Simulation summary

- monoclinic lanthanum tantalate (P21/c), K at the La position (KLa), substitution level 1/4: optPBE-vdW (remark: doubtful: the cell isn't fully relaxed) net μ_spin per cell 1.999 μ_B, largest local magnetic moment (spin contribution) 0.266 μ_B
- nickel germanate (Fd-3m), Rh at the Ni position (RhNi), substitution level 1/8: r2SCAN net μ_spin per cell 15 μ_B, largest local magnetic moment (spin contribution) 1.681 μ_B
- α-cristobalite SiO2 (P41212), Pd substituting for Si, 1 in 8: PBEsol+SOC net μ_spin per cell 1.954 μ_B, largest local magnetic moment (spin contribution) 0.712 μ_B, highest atom-resolved orbital moment mL in absolute value 0.144 μ_B
- Fe2NiAl3 (P4/mmm), Pb at the Al position (PbAl) (next to 6 Al and 8 Fe), substitution level 1/12: v2-sregTM (remark: doubtful) net μ_spin per cell 1.337 μ_B
- In3AlN4 (Pm), neutral Al monovacancy (VAl) (site 1 of 2), 32 atoms/cell: LDA net μ_spin per cell 2.993 μ_B, largest local magnetic moment (spin contribution) 0.771 μ_B
- InGaAl2P4 (R3m), neutral P vacancy (next to 1 Al and 3 In), 32-atom cell: PBEsol (remark: doubtful) net μ_spin per cell 0.092 μ_B, largest local magnetic moment (spin contribution) 0.009 μ_B
- wurtzite MgTe (P63mc), Y substituting for Mg, 1 in 24: LDA (remark: doubtful: the moment doesn't fit the electron count, so bands are partly filled on this k-mesh) net μ_spin per cell 0.752 μ_B, largest local magnetic moment (spin contribution) 0.314 μ_B
- rhombohedral lanthanum aluminate, C at the Al position (CAl), substitution level 1/8: PBEsol net μ_spin per cell 1 μ_B, largest local magnetic moment (spin contribution) 0.217 μ_B
- Cs2AgAuCl2Br4 (I4/mmm), Se at the Cl position (SeCl), substitution level 1/8: r²SCAN+D4 net μ_spin per cell 1 μ_B, largest local magnetic moment (spin contribution) 0.596 μ_B
- Mg2InCr3S8 (R-3m), Ag at the Mg position (AgMg), substitution level 1/4: WC (remark: not the ground state) net μ_spin per cell 17 μ_B, largest local magnetic moment (spin contribution) 2.882 μ_B
- strontium metasilicate (Pm-3m), Ir at the Si position (IrSi), 12.5% Ir doping: HSE06 net μ_spin per cell 1 μ_B
- pyrochlore calcium pyrotantalate, C at the O position (CO) (next to 4 Ca), substitution level 1/28: PBEsol net μ_spin per cell 2 μ_B